HSE06 predicts that an osmium-for-silicon substitution in quartz (silicon(IV) oxide) in P3221, No. 154 (Q = +2, S = 1, ~C2) (remark: the ground state is unsure) has a total spin-up minus spin-down population of the O atoms of 0.86 electrons, a total spin-up minus spin-down population of the Os atoms of 1.11 electrons and a total spin-up minus spin-down population of the Si atoms of 0.02 electrons.
r2SCAN on HSE06 geometries gives a platinum-for-zirconium substitution in monoclinic zirconium(IV) oxide (defect charge -3, electron spin 1/2, point symmetry ~C1) (remark: this charge is never the stable one) a total spin-up minus spin-down population of the O atoms of 0.31 electrons, a total spin-up minus spin-down population of the Pt atoms of 0.61 electrons and a total spin-up minus spin-down population of the Zr atoms of 0.08 electrons.
HSE06 gives a phosphorus-for-silicon substitution in zirconium(IV) silicate (ZrSiO4) in I41/amd, No. 141 (Q = 0, S = 1/2, point group ~Cs) (remark: this charge is never the stable one) a total spin-up minus spin-down population of the O atoms of 0.22 electrons, a total spin-up minus spin-down population of the P atoms of 0.01 electrons, a total spin-up minus spin-down population of the Si atoms of 0.02 electrons and a total spin-up minus spin-down population of the Zr atoms of 0.76 electrons.
DD-PBE0 on HSE06 geometries predicts that Y on Ti's site in anatase TiO2 in I41/amd (charge 0, spin 1/2, about C2v symmetry) (remark: a lower, rearranged state exists) has a total spin-up minus spin-down population of the O atoms of 1.05 electrons, a total spin-up minus spin-down population of the Ti atoms of -0.05 electrons and a total spin-up minus spin-down population of the Y atoms of 0.00 electrons.
r2SCAN on HSE06 geometries gives a sulfur-for-oxygen substitution complexed with a sulfur-for-oxygen substitution in B4 zinc monoxide (Q = +1, S = 1/2, point group ~Cs) (remark: this charge is never the stable one) a total spin-up minus spin-down population of the O atoms of 0.30 electrons, a total spin-up minus spin-down population of the S atoms of 0.55 electrons and a total spin-up minus spin-down population of the Zn atoms of 0.15 electrons.
HSE06 gives a scandium-for-tin substitution in rutile tin(IV) oxide (Q = +1, S = 1, pseudo-C2v symmetry) a total spin-up minus spin-down population of the O atoms of 2.05 electrons, a total spin-up minus spin-down population of the Sc atoms of -0.02 electrons and a total spin-up minus spin-down population of the Sn atoms of -0.03 electrons.